DFT-PBEsol run on triclinic Li4Tl2Al2SeS7 [No. 1] finished: formation energy from the elements = -1.0 eV/atom
optB88-vdW run on tetragonal HfZrTiNi [No. 139] (remark: doubtful: it includes the strain energy of another functional's geometry) finished: formation energy from the elements = -0.2 eV/atom
DFT (LDA) run on rhombohedral Zr4V3N7 [No. 160] (remark: doubtful: it includes the strain energy of another functional's geometry) finished: formation energy from the elements = -1.8 eV/atom
DFT-PBEsol run on monoclinic Cu4AlGa3Te8 [No. 5] finished: formation energy from the elements = -0.3 eV/atom
MACE-MPA-0 (machine-learned potential) run on orthorhombic Nb6SeS3 [No. 38] (remark: doubtful: it includes the strain energy of another functional's geometry) finished: formation energy from the elements = -0.7 eV/atom
r²SCAN+rVV10 run on Al5P3AsSb [R3m] (remark: doubtful: it includes the strain energy of another functional's geometry) finished: formation energy from the elements = -0.5 eV/atom
mBEEF run on monoclinic CsRbAg6Te4 [No. 12] (remark: doubtful: it includes the strain energy of another functional's geometry) finished: formation energy from the elements = -0.5 eV/atom
rMS-RPBEl run on trigonal Si4GeSn3 [No. 156] (remark: doubtful: it includes the strain energy of another functional's geometry) finished: formation energy from the elements = 0.2 eV/atom
r²SCAN+SOC run on monoclinic Pb4Cd2Te3Se3 [No. 5] (remark: doubtful: it includes the strain energy of another functional's geometry) finished: formation energy from the elements = -0.5 eV/atom
HSE06+D3(BJ) run on monoclinic HfTaTi2Se8 [No. 8] (remark: doubtful: it includes the strain energy of another functional's geometry) finished: formation energy from the elements = -1.2 eV/atom
MACE-MPA-0 (machine-learned potential) run on monoclinic Ti8MnWCo2 [No. 12] finished: formation energy from the elements = -0.2 eV/atom
optB88-vdW run on monoclinic PdPtIn2F12 [No. 12] (remark: doubtful: it includes the strain energy of another functional's geometry) finished: formation energy from the elements = -1.9 eV/atom